First-principles data

formula & space group & system & method & remark & result \\
\hline
trigonal BaRhTeO6(11-20) & P312 & 5.2 Å thick & PBEsol & - & ionization energy 5.70 eV \\
LaNiSi2 & - & (11-20) thin film, slab thickness of about 8 Å, surface indexed in the ordered cell & HSE06 & - & density of states within about 0.2 eV of the Fermi level 0.250 states/eV per atom \\
orthorhombic Cu3BiSe4 & Pmn21 & - & SevenNet-l3i5 (machine-learned potential) & - & lowest optical phonon at the zone centre (negative if imaginary) 25.21 cm⁻¹ \\
monoclinic In5P3As2 & C2/m & Se on the P site (site 2 of 2), substituted fraction x = 1/9 & r2SCAN-L & - & density of states within about 0.4 eV of the Fermi level 0.425 states/eV per atom \\
Sr2Ni3 & - & (100) film, about 8 Å thick, with Eu for the outermost Sr & PBEsol & - & density of states within about 0.2 eV of the Fermi level 2.004 states/eV per atom; spin polarisation near the Fermi level 69.56 %; largest spin moment on one atom 6.843 μB \\
cubic Rb2TiBr6 & Fm-3m & - & HSE06 & - & longitudinal speed of sound in a polycrystal 2.140 km/s; transverse speed of sound in a polycrystal 1.191 km/s; elastic Debye temperature 122.1 K \\
tetragonal MgTaN2(101) & I41/amd & 11.5 Å thick & r2SCAN+SOC & - & work function 2.99 eV \\
monoclinic Sr2CaZn9 & C2/m & - & HISS & - & density of states within about 0.4 eV of the Fermi level 0.379 states/eV per atom \\
rhombohedral AgNO3 & R-3c & neutral O vacancy defect, cell size N_atoms = 30 & HSE03 & - & calculated widest gap near the Fermi level 3.392 eV; calculated gap between filled and empty levels 3.392 eV \\
tetragonal TaTi4C5(001) & I4/m & 6.5 Å thick & HSE06 & doubtful: it includes the strain energy of another functional's geometry & surface energy 1.83 J/m² \\
triclinic TeI4 & P-1 & Se on the Te site, substituted fraction x = 1/6 & rVV10 & - & lattice constant a 7.088 Å; lattice constant b 7.222 Å; lattice constant c 8.434 Å; mean distance from the doped site to its 6 nearest neighbours 2.928 Å; change in volume per atom -1.355 % \\
2H-CuAlO2 & P63/mmc & P substituting for Al, 1 in 8 & HSE06 & doubtful: it includes the strain energy of another functional's geometry & substitution energy 7.23 eV \\
monoclinic Al4B2As3Sb3 & Cm & Sn on the Sb site (site 2 of 3), substituted fraction x = 1/9 & HSE06 & doubtful: it includes the strain energy of another functional's geometry & substitution energy 1.04 eV \\
hexagonal ScCu3Ga2(10-10) & P63/mmc & 7.2 Å thick & LDA & - & density of states within about 0.2 eV of the Fermi level 0.523 states/eV per atom \\
trigonal MgY2Rh3(10-10) & P-3m1 & 4.0 Å thick & r2SCAN+SOC & doubtful: it includes the strain energy of another functional's geometry & surface energy 1.57 J/m² \\
triclinic Mg4Pb4TeS3Se4 & P1 & - & PBEsol & - & hole mass (harmonic mean over directions) 0.404 m_e; energy of mixing from MgPbSSe and MgPbTeSe in the C2/m structure 9.574 meV/atom \\